Simulation summary

nitrogen-on-oxygen substitutional defect in InGaZnO4 (amorphous, 270 K/ps cooling), E_F = E_CBM, μ referenced to ½N2 and ½O2 / HISS (remark: a learned potential made the glass; not checked against measurements, and a related check on crystals missed) / site-to-site variation (standard deviation) of ΔH_f for the defect with charge +1: 0.53 eV / site-to-site variation (standard deviation) of ΔH_f for the defect with charge -1: 0.35 eV
Cu2O(100) with 5.6 bridging OH per nm² (a model of copper's native oxide), reaction Ru(tmm)(CO)3 → Ru(tmm)(CO)2* + CO (Ru(tmm)(CO)3 = tricarbonyl(trimethylenemethane)ruthenium) at a full inhibitor layer of (dimethylamino)trimethylsilane (bound by SiMe3(NMe2) + H* → SiC3H9* + C2H7N; 2.8 per nm²), less one molecule per cell,, 1.43 nm² cell / r2SCAN+rVV10 (remark: not checked against measurements) / energy of the transition state with respect to the separated reactants: 0.93 eV / activation barrier from the adsorbed state: 1.69 eV / transition-state energy difference between the inhibited and uninhibited surfaces (inhibited − uninhibited, each at its best site): 0.46 eV / E(adsorbed products) − E(separated reactants): 0.62 eV / reaction energy between isolated reactants and isolated products: 0.88 eV
surface reaction Al(CH3)2F_ads → Al(CH3)F_ads + CH3_ads at the Al/Ir-terminated (110) surface of IrAl / rev-vdW-DF2 (remark: this method puts whole depositions too far uphill) / ΔE_rxn (species adsorbed separately): -0.20 eV
cyclo[CCCHCHCH] adsorbed on Si/Ti-terminated C54-TiSi2(131) (axes a < b < c) / optB88-vdW//rev-vdW-DF2 (remark: the same calculation in rev-vdW-DF2 missed its lab check) / E_form using CH4 gas and H2 gas as references: 4.48 eV
β-Ga2O3, Ga-site Ag (AgGa), 6-fold O-coordinated Ga site, mean distance 2.00 Å, total magnetic moment 1 μB for q = -1 and 0 μB for q = -2 / DFT-r2SCAN (remark: the host also self-traps holes; such energies were too low in their lab check) / vertical emission energy for radiative hole capture at charge state -2: 1.55 eV
intermediate in the gas-phase ligand-exchange reaction InF3 + BH3 → InHF2 + BH2F, singlet state, after bond formation but before bond cleavage / ωB97X-D3(BJ) / In–F separation for the bond that undergoes scission in the reaction: 2.19 Å / indium-fluorine bond order from Mayer analysis for the bond that the reaction breaks: 0.28 / B–H separation for the bond that undergoes scission in the reaction: 1.44 Å / boron-hydrogen bond order from Mayer analysis for the bond that the reaction breaks: 0.47 / In-H internuclear distance for the bond formed in going from reactants to products: 1.81 Å / In-H Mayer bond order (bond formed by the reaction): 0.49
Cl in place of one Al atom 2.8 Å below the Al-terminated RuAl(100) surface / BEEF-vdW on rescaled rev-vdW-DF2 geometries (remark: the same calculation in rev-vdW-DF2 missed its lab check on pure metals) / substitutional formation energy E_f (μ_Cl from gaseous HCl minus 1/2 H2, μ_Al from bulk solid Al): 4.87 eV / segregation energy E_seg with respect to the same type of site at a depth of 5.8 Å (negative if this site is favoured): -0.29 eV
dried amorphous SiO2 substrate with exposed, strained silicon sites and 1.4 × 10¹⁴ free OH groups per cm², C atom (in C5H5Mg; bonded to H, 2 C and Mg; one of 5 alike) of reacted MgCp2 (split into C5H5Mg (on O) and C5H5 (on Si)), at a coverage of 0.69/nm² / r2SCAN ΔSCF on r2SCAN+rVV10 geometries (remark: not checked against measurements; one small patch, and a learned potential made the glass; the surface is metastable, as it has a lower form; other products may be lower) / ΔBE(C 1s) vs. C bonded to H, 2 C and Mg in MgCp2(g): 0.27 eV / initial-state part of the C 1s shift (relative to C bonded to H, 2 C and Mg in gaseous MgCp2): 0.75 eV / final-state (screening) part of the C 1s shift (relative to C bonded to H, 2 C and Mg in gaseous MgCp2): -0.48 eV
gas-phase reaction ReO3(OH) → ReO3 + OH / a collision-limit estimate on ωB97M(2)//PBE0-D3(BJ) (remark: not checked against measurements) / log10 of the upper limit to the high-pressure-limit rate constant (s⁻¹) at 200 °C: -31.1 / log10 of the upper limit to the high-pressure-limit rate constant (s⁻¹) at 300 °C: -22.6 / log10 of the upper limit to the high-pressure-limit rate constant (s⁻¹) at 400 °C: -16.6
4H-SiC, Si-site As (AsSi), 4H, Si(k) site, q = +1, defect concentration 1×10²⁰ cm⁻³, free-carrier scattering neglected, directionally averaged / r2SCAN + T-matrix and Boltzmann transport (remark: this method missed its lab check on dopants that give free carriers; the defect's scattering is probably a little low) / relative reduction in κ_ph (300 K): 47 % / Δ(1/κ) at 300 K: 2.0 m K/kW
amorphous phase of Hf2Si2O5N2, reaction Si-N + H2O → Si-OH + H-N of one molecule with one Si-N bond, one representative bond, length 1.7 Å, reacting Si center with 2 O and 2 N neighbors, departing N with 3 Si at 122° and 123° relative to the bond / transition-state theory on r2SCAN+rVV10 (remark: not checked against measurements; a learned potential made the glass; other bonds change too; may be several orders of magnitude too high; the search is unsure in glasses with a metal; the highest of 2 saddles; includes the molecule's move from another atom, where it may react more easily; rough, as the saddle's unstable mode wasn't resolved; the attacked bond doesn't fully break; a higher saddle may lie on the way; no tunnelling or back reaction) / common logarithm of the rate constant in s⁻¹ at T = 25 °C, given a molecule neighboring the bond: -33.6
non-crystalline In–Ga–Zn oxide with [In]:[Ga]:[Zn] = 2:1:2, O atom (bonded to 2 In and 2 Zn; 3.06 Å from the defect) at an O vacancy holding one H (charge -1; as H on metal; the missing O was bonded to 3 In; nearest metals In at 2.1 Å, In at 2.1 Å, In at 2.2 Å, Ga at 3.3 Å and In at 3.3 Å) / LAK on r2SCAN geometries (remark: such values missed their lab check; a learned potential made the glass; metals trap two of the electrons, and in HSE06 such forms are almost never as stable as charge +1) / NQCC C_Q for ¹⁷O: -1.69 MHz
isolated neutral N–Cu diatomic system, lowest state found, referenced to the free atoms / scalar-relativistic PBE0 (remark: not checked against measurements) / pair potential V(r) at r = 1.5 Å: -0.967 eV
reaction Ru(Me-amd)2* + H* → Ru(Me-amd)* + HMe-amd* on Ru(10-15), HMe-amd: N,N'-dimethylacetamidine, Me-amd: N,N'-dimethylacetamidinate / harmonic transition-state theory on optB88-vdW//rev-vdW-DF2 (remark: the same calculation in rev-vdW-DF2 missed its lab check on barriers; the barrier may be far too high, as the path may not begin at the reactant's lowest pose) / 200 °C forward rate constant per site at unit coverages, log10(k/s⁻¹): -1.4 / 300 °C forward rate constant per site at unit coverages, log10(k/s⁻¹): 1.2 / 400 °C forward rate constant per site at unit coverages, log10(k/s⁻¹): 3.1
the gas-phase reaction W(CO)5(OH2) → W(CO)5 + H2O / ωB97M(2)//PBE0-D3(BJ) (remark: this method missed its lab check) / bond dissociation enthalpy at 298 K: 90.9 kJ mol⁻¹
amorphous InZnO_x (In/Zn = 1/3), Zn atom (bonded to 4 O; 3.52 Å from the defect) at an O vacancy (charge +2; the missing O was bonded to 2 In and 2 Zn; nearest metals In at 2.1 Å, Zn at 2.6 Å, Zn at 2.6 Å, In at 2.7 Å and Zn at 3.2 Å) / HSE06 on r2SCAN geometries (remark: such values missed their lab check; a learned potential made the glass; includes a lasting rearrangement of the glass) / ⁶⁷Zn NMR quadrupolar coupling parameter C_Q: -9.2 MHz
the gas-phase protolysis WCl6 + N2H4 → W(NH2NH)Cl5 + HCl / transition-state theory with Eckart tunneling on r2SCAN-D4//ωB97X-D3(BJ) (remark: the same calculation in ωB97M-V missed its lab check on rates) / log₁₀ of the rate coefficient in cm³ molecule⁻¹ s⁻¹ at 100 °C in the high-pressure limit: -19.1 / log₁₀ of the rate coefficient in cm³ molecule⁻¹ s⁻¹ at 200 °C in the high-pressure limit: -18.0 / log₁₀ of the rate coefficient in cm³ molecule⁻¹ s⁻¹ at 300 °C in the high-pressure limit: -17.2 / log₁₀ of the rate coefficient in cm³ molecule⁻¹ s⁻¹ at 400 °C in the high-pressure limit: -16.6
[SbF3(OH)2]²⁻ anion in water, square pyramidal, singlet / ωB97M-V/SMD//B3LYP-D4 with 12 explicit outer waters / total intrinsic atomic orbital (IAO) charge on the outer waters: -0.64 e
non-crystalline In–Ga–Zn oxide with [In]:[Ga]:[Zn] = 5:1:6, O atom (bonded to 1 In, 1 Ga and 1 Zn at 1.79 to 2.11 Å), no defects, quench #2 / LAK on r2SCAN geometries (remark: such values missed their lab check; a learned potential made the glass) / NQCC C_Q for ¹⁷O: 2.98 MHz
HfO2 on SiO2 (both amorphous), O atom (bonded to 3 Hf at 2.00 to 2.08 Å; 2.4 Å from the defect's centre; 5.1 Å into the amorphous HfO2 from the interface) at an O vacancy (charge 0; 5.5 Å into the amorphous HfO2 from the interface) in a stack / PBEsol ΔSCF on HSE06 geometries (remark: atoms' shifts narrowly missed their lab check; one small model of the interface) / O 1s XPS peak shift toward higher binding energy from the average position inside the amorphous HfO2 before the defect is introduced: -0.01 eV / O 1s initial-state shift with respect to the average binding energy in the interior of the amorphous HfO2 without the defect: 0.03 eV / final-state contribution to the O 1s core-level shift relative to the mean line inside defect-free amorphous HfO2: -0.04 eV
amorphous Si3N4 with 4.3 NH2 and 4.3 NH per nm², reaction [C5H8O2]H* + RuO4 → [C5H8O2]ORuO2(OH)* at a full inhibitor layer of pivalic acid (bound by tBuCOOH + NH2* → C5H9O2* + NH3; 3.4 per nm²), 1.16 nm² cell, gas at 10 Pa / transition-state theory on HSE06-D3(BJ)//r2SCAN+rVV10 (remark: not checked against measurements; an unconfirmed saddle; its edge-sharing tetrahedra may be unusually reactive; one patch of a glass that a learned potential made; the slab has a lower form; with estimated vibrations) / log10(k_rev/s⁻¹) at 250 °C: -11.6 / log10 of the reactive uptake coefficient at 250 °C: -11.2
LaRh (space group Cmcm, no. 63), DFT-r2SCAN optimised structure, a_0 < c_0 < b_0 / DFT-r2SCAN / (ρ₀λ)_a, constant mean free path: 28.6 ×10⁻¹⁶ Ω m² / product of bulk resistivity and electron mean free path for current along b, with constant mean free path: 40.3 ×10⁻¹⁶ Ω m² / resistivity–mean free path product for transport along c, constant-λ approximation: 22.0 ×10⁻¹⁶ Ω m² / resistivity times electron mean free path (same λ for all states, from the directional mean of the conductivity): 28.5 ×10⁻¹⁶ Ω m²
gas-phase dissociative ionization e⁻ + BBr3(SMe2) → BBr2(SMe2) + Br⁺ + 2 e⁻ / PBE0-D3(BJ)//ωB97X-D3(BJ) (remark: not checked against measurements) / thermochemical threshold at 0 K: 15.60 eV
Si0.5Ge0.5(100)-2×1 capped with one Cl per dimer atom, etch step (*Si)2GeCl2 + Cl(g) → (*Si)GeCl3 + *Si• (Cl• breaking the Ge-Si back bond, from the Ge side; once the site has reacted with 1 Cl2), initial Ge site coordination: 2 Cl at 2.14/2.24 Å + 2 Si at 2.37/2.46 Å, A_cell = 1.22 nm² / RPBE//r2SCAN+rVV10 (remark: r2SCAN+rVV10 missed its lab check on barriers; includes the strain of a crowded layer; its electronic state is in doubt; one random arrangement of the alloy; semilocal DFT tends to lower or remove radicals' barriers; the etchant has already bound at the start; the path was followed in a higher electronic state; the saddle may be that of another motion) / energy barrier from the start of the reaction path: 0.05 eV